First-principles data

Q: What does r²SCAN on r²SCAN+rVV10 geometries give for intact adsorbed butanal on OH-terminated amorphous HfO₂ (6.7 OH nm⁻²) (coverage 0.84 per nm²) (remark: one small patch, and a learned potential made the glass; a bond of the surface opens)?
A: The shift of the vacuum level by the adsorbate (relative to the adsorbate-free surface) is -0.05 eV.

Q: What does HSE06 on r²SCAN geometries give for an O atom (bonded to 1 In, 1 Ga and 1 Zn at 1.84 to 2.09 Å) in a-InGaZnO₄ cooled at a rate of 270 × 10¹² K/s (defect-free, quenched sample 5) (remark: such values missed their lab check; a learned potential made the glass)?
A: The quadrupole coupling C_Q of ¹⁷O is 4.10 MHz.

Q: What does LAK on r²SCAN+rVV10 geometries give for Re-doped 2H-MoTe₂ (P63/mmc) with 4.17% of Mo sites substituted (5.4×10²⁰ cm⁻³) (bulk layered crystal, periodic array of neutral dopants, at the undoped r2SCAN+rVV10 lattice, site symmetry mm2, no spin-orbit coupling) (remark: not checked against measurements; another form is close in energy, and other methods may prefer it)?
A: The share of the conduction band edge on Re is 3.5 % and the spin splitting of the conduction band edge (minority minus majority) is 0.019 eV.

Q: What does transition-state theory on ωB97M-V//r²SCAN+rVV10 with a CCSD(T) cluster correction give for the etch step (*Si)SiHF2 + HF(g) → *SiH + SiHF3(g) (HF breaking the last Si-Si back bond) on Si(111) with one H on each top Si atom (1.15 nm² cell) (remark: r2SCAN+rVV10 missed its lab check on barriers)?
A: The log10 of the rate of crossing the barrier in s⁻¹ (from the gas at 1 Torr, per free site, 25 °C) is -21.1, the log10 of the rate of crossing the barrier in s⁻¹ (from the gas at 1 Torr, per free site, 250 °C) is -11.0, the log10 of the rate of crossing the barrier in s⁻¹ (from the gas at 1 Torr, per free site, 600 °C) is -5.5, the log10 of the rate constant of crossing the barrier in s⁻¹ (from the adsorbed state, 25 °C) is -15.7 and the log10 of the rate constant of crossing the barrier in s⁻¹ (from the adsorbed state, 250 °C) is -4.1.

Q: What does r²SCAN give for an In atom (bonded to 5 O; to 6 O without the defect; 2.61 Å from the defect) at an O vacancy (charge 0; the missing O was bonded to 3 In and 1 Zn; nearest metals In at 1.8 Å, Zn at 2.4 Å, In at 2.6 Å, In at 2.7 Å and In at 3.0 Å) in amorphous In-Zn oxide (In:Zn = 5:1) (remark: such values missed their lab check, which had only other elements; a learned potential made the glass; it may ionize in a larger cell)?
A: The quadrupole coupling C_Q of ¹¹⁵In is 145 MHz and the field-gradient asymmetry η is 0.89.

Task: estimate the r²SCAN result for carbon on the oxygen site in α-quartz silica (net spin 1 μB at charge +1 and 2 μB at charge 0, in a metastable form at charge 0) (remark: one charge is never the lowest (negative U); this method missed its lab check).
Answer: transition level above valence band (+1/0) 4.01 eV and transition level below conduction band (+1/0) 2.60 eV

Task: estimate the HSE06-D3(BJ)//r²SCAN+rVV10 result for the etch step (*NH)2(*O)Si(OH) + HF(g) + NH3(g) → (*NH)(*O)SiF(OH) + *NH2 + NH3(g) (HF breaking the Si-N back bond, with NH3 as the proton's relay) on Si₂N₂O (amorphous, surface groups per nm²: 1.7 NH₂, 3.4 OH, 3.4 NH) (at the Si that starts bonded to O at 1.62, O at 1.66, N at 1.70 and N at 1.73 Å, whose 1.73 Å bond breaks, 1.18 nm² cell) (remark: its edge-sharing tetrahedra may be unusually reactive; one patch of a glass that a learned potential made; one site of one small amorphous model; the surface is metastable, as it has a lower form).
Answer: calculated gap of the thin slab with its surface states (after the step, with any gaseous product gone) 5.11 eV, highest occupied level of the slab (after the step, with any gaseous product gone, relative to vacuum) -6.21 eV and lowest unoccupied level of the slab (after the step, with any gaseous product gone, relative to vacuum) -1.09 eV

Task: estimate the CCSD(T)//ωB97X-D3(BJ) result for the gas-phase dissociative electron attachment e⁻ + GaH2(NEt2) → GaH(NEt2) + H⁻ (remark: not checked against measurements).
Answer: thermochemical threshold energy at 0 K 2.78 eV

Q: What does PBE0-D3(BJ)//ωB97X-D3(BJ) give for the gas-phase protolysis BCl3 + CH3CH(CH3)OH → BCl2OCH(CH3)2 + HCl (remark: the same calculation in ωB97M-V missed its lab check on activation energies)?
A: The activation enthalpy at 298 K (from separated reactants, singlet path) is 7.5 kJ/mol.

Task: estimate the RPBE//rev-vdW-DF2 result for the surface reaction cyclo[C(CH₂CH₃)CH₂CH₂CH₂CH₂](ads) → cyclo[C(CH₂CH₃)CH₂CH₂CH₂CH](ads) + H(ads) on Ir(111) (remark: not checked against measurements).
Answer: reaction energy (each species adsorbed separately) -0.21 eV

Task: estimate the B2GP-PLYP-D3(BJ)//ωB97X-D3(BJ) result for gaseous ZrI3⁻ (triplet, anion of: zirconium triiodide) (remark: the singlet is spin-contaminated, so the true gap may differ much; a ground state's spin is unsure).
Answer: electronic energy of the singlet relative to the triplet 0.14 eV

Q: What does HSE give for a-In-Ga-Zn-O (In:Ga:Zn = 1:1:2) containing an O_i defect (at a site where it rests at charge 0 as a peroxide ion, with O bonded to Ga at 1.90 Å, In at 2.47 Å, and O bonded to Ga at 1.89 Å, Zn at 2.03 Å, Fermi level at the conduction band minimum, against ½O2) (remark: a learned potential made the glass; not checked against measurements, and a related check on crystals missed; a single hole may be bound too weakly; one site in one model; a lower form of another sort isn't counted)?
A: The formation energy (charge -1) is 1.06 eV.